Computed values

pristine Pt(111) compared to a-SiO2 with a surface OH density of 4.1 per nm², initial uptake of tricarbonyl(trimethylenemethane)ruthenium with no inhibitor, precursor supplied at 10 Pa by transition-state theory on rev-vdW-DF2//r2SCAN+rVV10 (no better than guessing on published processes) (remark: this method missed its lab check on sticking probabilities; first steps on ideal surfaces, not a film's selectivity; one patch of a glass that a learned potential made; the reference surface relaxed to a lower form; the slab has a lower form; this approach missed its lab check on selectivity; uptake on Pt(111) may be too high) → log10 of the uptake rate on Pt(111) over that on SiO2 (150 °C) 8.7